Calculations on a Ga atom (neighbours O at 1.83, 1.84 and 1.90 Å; nearest metal Ga at 3.17 Å; 1.62 Å from the defect) with the most spin in its sphere at an O vacancy (charge +1; the missing O was bonded to 1 In and 2 Ga; nearest metals Ga at 1.6 Å, In at 2.1 Å, Ga at 2.8 Å, In at 3.4 Å and Ga at 3.5 Å) in amorphous indium gallium oxide with an atomic In:Ga ratio of 1:1 with r2SCAN (remark: not checked against measurements; a learned potential made the glass; this method's Ga and In couplings were 30 to 70% too small in two measured radicals; the isotropic part lacks core polarization) yield an isotropic ⁶⁹Ga hyperfine interaction A_iso of 1392 MHz, a smallest-magnitude principal component of the ⁶⁹Ga HFC tensor of 1330 MHz, a ⁶⁹Ga hyperfine coupling Ayy (intermediate-magnitude principal value) of 1336 MHz and a largest-magnitude principal value of the ⁶⁹Ga hyperfine tensor of 1511 MHz.
Calculations on a Ga atom (neighbours O at 1.83, 1.85, 1.89 and 1.94 Å; nearest metal Ga at 3.13 Å; 4.45 Å from the defect) at an O vacancy (charge +1; the missing O was bonded to 2 Ga and 1 Zn; nearest metals Ga at 1.7 Å, Ga at 2.5 Å, Zn at 2.6 Å, Ga at 2.9 Å and Ga at 3.5 Å) in In-Ga-Zn oxide (amorphous, 1:4:1 metal atomic ratio) with HSE06 on r²SCAN geometries (remark: not checked against measurements; a learned potential made the glass; it may ionize in a larger cell; this method's Ga and In couplings were 30 to 70% too small in two measured radicals; the isotropic part lacks core polarization; this form is never the stable one in HSE06) yield an isotropic ⁶⁹Ga hyperfine interaction A_iso of 160 MHz, a smallest-magnitude principal component of the ⁶⁹Ga HFC tensor of 156 MHz, a ⁶⁹Ga hyperfine coupling Ayy (intermediate-magnitude principal value) of 157 MHz and a largest-magnitude principal value of the ⁶⁹Ga hyperfine tensor of 168 MHz.
With HSE06 on r²SCAN geometries, we obtain for a Ga atom (neighbours O at 1.86, 1.91 and 1.92 Å; nearest metal Ga at 2.92 Å; 2.04 Å from the defect) with the most spin in its sphere at an O vacancy holding one H (charge 0; as H on metal; the missing O was bonded to 2 Ga and 1 Zn; nearest metals Ga at 1.8 Å, Ga at 2.0 Å, Zn at 2.4 Å, Ga at 3.6 Å and Ga at 3.6 Å) in amorphous gallium zinc oxide with an atomic Ga:Zn ratio of 2:1 (remark: not checked against measurements; a learned potential made the glass; it may ionize in a larger cell; this method's Ga and In couplings were 30 to 70% too small in two measured radicals; the isotropic part lacks core polarization; this form is never the stable one in HSE06) an isotropic ⁶⁹Ga hyperfine interaction A_iso of 4179 MHz, a smallest-magnitude principal component of the ⁶⁹Ga HFC tensor of 4107 MHz, a ⁶⁹Ga hyperfine coupling Ayy (intermediate-magnitude principal value) of 4109 MHz and a largest-magnitude principal value of the ⁶⁹Ga hyperfine tensor of 4321 MHz.
With HSE06 on r²SCAN geometries, we obtain for a Ga atom (neighbours O at 1.78, 1.79 and 1.89 Å; nearest metal Zn at 2.73 Å; 1.83 Å from the defect) at an O vacancy with one H 3.8 Å away (charge 0; as H on metal; the missing O was bonded to 1 In and 2 Ga; the metals nearest to the vacant site are In at 1.5 Å, Ga at 1.8 Å, Zn at 2.3 Å, Ga at 2.8 Å and Zn at 3.7 Å) in In-Ga-Zn oxide (amorphous, 1:2:1 metal atomic ratio) (remark: not checked against measurements; a learned potential made the glass; this method's Ga and In couplings were 30 to 70% too small in two measured radicals; the isotropic part lacks core polarization; this form is never the stable one in HSE06) an isotropic ⁶⁹Ga hyperfine interaction A_iso of 451 MHz, a smallest-magnitude principal component of the ⁶⁹Ga HFC tensor of 400 MHz, a ⁶⁹Ga hyperfine coupling Ayy (intermediate-magnitude principal value) of 406 MHz and a largest-magnitude principal value of the ⁶⁹Ga hyperfine tensor of 546 MHz.